Computed values

[PBE] Al4Ga4P5As3 (P1), neutral Ga vacancy defect (Vac_Ga) (site 1 of 4), simulation box of 32 atoms: average outward relaxation of the first-neighbor shell around the defect = -0.136 angstrom, maximum atomic displacement in the host lattice = 0.273 angstrom
[PBE] In2SrP2 (P63/mmc), neutral P vacancy defect (Vac_P), simulation box of 30 atoms: average outward relaxation of the first-neighbor shell around the defect = -0.271 angstrom, maximum atomic displacement in the host lattice = 0.273 angstrom
[PBE+D3(BJ)] W2Se3Te (P3m1), neutral antisite Se on the W sublattice (Se_W) (next to 6 Se), simulation box of 24 atoms: average outward relaxation of the first-neighbor shell around the defect = 0.087 angstrom, maximum atomic displacement in the host lattice = 0.173 angstrom
[LDA] Al2InAs3 (P3m1), neutral In vacancy defect (Vac_In), simulation box of 24 atoms: average outward relaxation of the first-neighbor shell around the defect = -0.377 angstrom, maximum atomic displacement in the host lattice = 0.428 angstrom
[r²SCAN] Zn2Cd2SSe3 (Pm), neutral antisite S on the Se sublattice (S_Se) (site 3 of 3), simulation box of 32 atoms: average outward relaxation of the first-neighbor shell around the defect = -0.089 angstrom, maximum atomic displacement in the host lattice = 0.092 angstrom
[r²SCAN] Si5C (I-4m2), neutral Si vacancy defect (Vac_Si) (site 2 of 3), simulation box of 54 atoms: average outward relaxation of the first-neighbor shell around the defect = -0.311 angstrom, maximum atomic displacement in the host lattice = 0.468 angstrom
[r²SCAN] InAlN2 (P3m1), neutral In-on-Al antisite, 36-atom cell: average outward relaxation of the first-neighbor shell around the defect = 0.210 angstrom, maximum atomic displacement in the host lattice = 0.212 angstrom
[PBEsol] pyrite CoS2, neutral S vacancy defect (Vac_S), simulation box of 24 atoms: average outward relaxation of the first-neighbor shell around the defect = 0.045 angstrom, maximum atomic displacement in the host lattice = 0.163 angstrom